Calculated properties

In3Ga4N6As (space group Cm) by HSE06 -> calculated band gap 0.00 eV
BaZn2Si (space group Cmcm) by PBEsol -> calculated band gap 0.00 eV
Li7Cu (space group Fmmm), same cell size and shape as Au7Cu by PBEsol -> average DOS within approximately ±0.2 eV of the Fermi level 0.437 states/eV per atom
Hf3Ga2 (space group P4/mbm) by PET-OMat-S (machine-learned potential) (remark: without LO-TO splitting) -> top zone-centre optical mode 244 cm⁻¹
TaV2Ge2 (space group P4/mbm), -1% uniaxial strain along [100] by r²SCAN -> V/N 14.8 Å3/atom
Ta3ReS6Se2 (space group Imm2), (010)-plane biaxial strain: -3% by r2SCAN+D3(BJ) -> average DOS within approximately ±0.4 eV of the Fermi level 0.333 states/eV per atom, ΔE vs. the undeformed cell 30.23 meV per atom, average of the two in-plane principal stresses (tension taken as positive) -8.550 GPa
LaSm3N4 (space group Pm-3m), uniaxially strained by -3.6% along [110] by HISS -> largest atomic spin magnetic moment 4.947 μ_B
NiCu4Al2 (space group R-3m), uniaxially strained by +0.8% along [11-20] by PBEsol -> average DOS within approximately ±0.2 eV of the Fermi level 0.374 states/eV per atom, ΔE vs. the undeformed cell 0.221 meV per atom, stress along the uniaxial loading direction (positive for tension) 0.860 GPa
Y2Pd3ZnSi4 (space group P-4m2), (001)-plane biaxial strain: +2% by r²SCAN -> strain along the (001) plane normal -2.337 %
LaNiBi (space group P6_3/mmc) by rMS-RPBEl -> V/N 24.8 Å3/atom
ZnAuAg3 (space group P1) by PET-MAD-S 1.6 (machine-learned potential) -> VRH shear modulus G 23.42 GPa, Young's modulus E in the Hill approximation 64.75 GPa, frequency of the highest optical mode at Γ in the computed cell 162.5 cm⁻¹, relative energy taking the Cm atomic ordering with 100% unlike-species pairs as zero 10.71 meV per atom, ν_VRH 0.383, longitudinal wave speed cL in a polycrystal 3.259 km/s
RuAl2 (space group Fddd), +3.6% uniaxial strain along [010] by r²SCAN -> ΔE vs. the undeformed cell 15.89 meV per atom, stress along the uniaxial loading direction (positive for tension) 9.829 GPa
Ni3Au3Ga2 (space group Pmmm) by HSE06 -> bulk elastic modulus 162 GPa
WMoSSe3 (space group P2_1/m), at 0.5 GPa by GW (G0W0 from PBE) -> calculated smallest valence-to-conduction band gap at the same k-point 1.621 eV
CaBi2O6 (space group P-31m), +1% biaxial strain in the (10-10) plane, other dimensions held by HSE06 -> calculated smallest valence-to-conduction band gap at the same k-point 2.943 eV, hole effective mass (harmonic mean over directions) 3.956 mₑ, ΔE vs. the undeformed cell 1.393 meV per atom, average of the two in-plane principal stresses (tension taken as positive) 1.879 GPa
CaGa (space group Pnma) by optPBE-vdW -> formation energy per atom -0.51 eV atom⁻¹